First-principles data

| Formula | Symmetry | System | Functional | Remark | Substitution energy E_sub [eV] |
|---|---|---|---|---|---|
| HfTiNiSi₂ | I-4m2 | Zr incorporated on the Hf sublattice (Zr_Hf), 1 out of 5 | HSE06 hybrid DFT | - | -0.39 |
| Y₄IrIn | F-43m | Ru incorporated on the Ir sublattice (Ru_Ir), 1 out of 4 | r2SCAN+rVV10 | - | 1.26 |
| TiTaO₄ | Cmm2 | Pt incorporated on the Ti sublattice (Pt_Ti) (site 2 of 3), 1 out of 6 | r2SCAN meta-GGA | - | 6.67 |
| TiV₂Pt₉ | P4/mmm | Zr incorporated on the vanadium sublattice (Zr_V), 1 out of 8 | r2SCAN meta-GGA | - | -2.14 |
| Mg2GaPN4 | Pmn21 | As substituting for N (site 3 of 3), 1 in 16 | r2SCAN+SOC | doubtful: it includes the strain energy of another functional's geometry | 2.81 |
| Rh2Al5 | P63/mmc | Cd substituting for Al (next to 6 Al and 6 Rh), 1 in 20 | mBEEF | - | 1.98 |
| Cu₂SnTe₃ | Cm | Zn incorporated on the Cu sublattice (Zn_Cu), 1 out of 10 | BEEF-vdW | doubtful: it includes the strain energy of another functional's geometry | -0.31 |
| Cs₂RbAlCl₆ | Fm-3m | Ba incorporated on the Rb sublattice (Ba_Rb), 1 out of 4 | DFT-LDA | doubtful: it includes the strain energy of another functional's geometry | 0.85 |
| rhombohedral perovskite LaCuO₃ | - | Pb incorporated on the Cu sublattice (Pb_Cu), 1 out of 8 | BEEF-vdW | doubtful: it includes the strain energy of another functional's geometry | -0.14 |
| BaCuGe₃ | I4mm | K incorporated on the Ba sublattice (K_Ba), 1 out of 5 | DFT (PBEsol) | doubtful | 1.58 |
| Mg₃CdZn₂Te₆ | P1 | S incorporated on the Te sublattice (S_Te) (site 5 of 6), 1 out of 24 | DFT-LDA | doubtful: it includes the strain energy of another functional's geometry | -1.16 |
| BaAlGe | P6₃/mmc | La incorporated on the Ba sublattice (La_Ba) (site 1 of 2), 1 out of 16 | HSE06 hybrid DFT | doubtful: it includes the strain energy of another functional's geometry | -0.53 |
| CrV₂WN₄ | P-6m2 | S incorporated on the N sublattice (S_N) (next to 3 V and 3 W), 1 out of 16 | r2SCAN meta-GGA | - | 3.14 |
| GaAl₃Sb₄ | Cc | Cd incorporated on the Al sublattice (Cd_Al) (site 1 of 3), 1 out of 12 | BLYP | doubtful: it includes the strain energy of another functional's geometry | 0.98 |
| HfZrZn₄ | F-43m | Ga incorporated on the Zn sublattice (Ga_Zn), 1 out of 16 | HSE06 hybrid DFT | - | -0.72 |
| Zr₃Nb₂Ge₃ | P6₃/mcm | Sn incorporated on the Ge sublattice (Sn_Ge), 1 out of 12 | DFT (PBEsol) | - | 1.01 |
| antiperovskite Ba₃SnO | Pm-3m | Si incorporated on the Sn sublattice (Si_Sn), 1 out of 7 | r2SCAN meta-GGA | - | 1.33 |
| MgAl₂ | Fddd | Ge incorporated on the Al sublattice (Ge_Al) (next to 8 Al and 4 Mg), 1 out of 16 | r2SCAN meta-GGA | - | 0.22 |
| Zr3TiSe8 | R-3m | V substituting for Zr, 1 in 6 | rVV10 | - | 2.43 |
| Nb₃Ru | Pm-3n | vanadium incorporated on the Nb sublattice, 1 out of 24 | HSE06 hybrid DFT | - | 0.15 |
| VW₃N₄ | Pmm2 | Bi incorporated on the W sublattice (Bi_W) (site 1 of 3), 1 out of 12 | DFT (PBEsol) | - | 5.04 |
| L21 ScPd₂In | - | Pt incorporated on the Pd sublattice (Pt_Pd), 1 out of 16 | r2SCAN meta-GGA | - | -0.38 |
| Cu₃SbSe₄ | Pmn2₁ | Te incorporated on the Se sublattice (Te_Se) (site 1 of 3), 1 out of 16 | HSE06 hybrid DFT | doubtful: it includes the strain energy of another functional's geometry | 0.44 |
| MgAl2Se4 | - | In substituting for Al in a sheet, 1 in 8 | mBEEF | doubtful: it includes the strain energy of another functional's geometry | 0.97 |
| BiN₉ | P-1 | O incorporated on the N sublattice (O_N) (site 1 of 9), 1 out of 36 | HSE06+D3(BJ) | - | -0.02 |
| Zr₅CoSb₃ | P6₃/mcm | Cu incorporated on the Co sublattice (Cu_Co), 1 out of 4 | r2SCAN meta-GGA | - | -0.32 |
| Zr₂MoRh | P4/mmm | Nb incorporated on the Mo sublattice (Nb_Mo), 1 out of 8 | DFT (PBEsol) | - | 0.24 |
| Y2Pd3RhGe4 | C222 | In substituting for Pd (4-fold site), 1 in 9 | r2SCAN meta-GGA | - | 1.52 |
| HfZrCS | P-6m2 | Se incorporated on the S sublattice (Se_S) (next to 6 Hf), 1 out of 8 | MS0 | doubtful: it includes the strain energy of another functional's geometry | 0.80 |
| SrMg₂SnSi | I4mm | Ga incorporated on the Sn sublattice (Ga_Sn), 1 out of 5 | OFR2 | doubtful: it includes the strain energy of another functional's geometry | 0.11 |
| Ga2AsSb | P3m1 | Ge substituting for Ga (next to 4 Sb), 1 in 16 | PET-OMat-S (machine-learned potential) | - | 0.68 |
| CuH₃NCl | I2₁3 | Br incorporated on the Cl sublattice (Br_Cl), 1 out of 8 | DFT-LDA | doubtful: it includes the strain energy of another functional's geometry | 0.33 |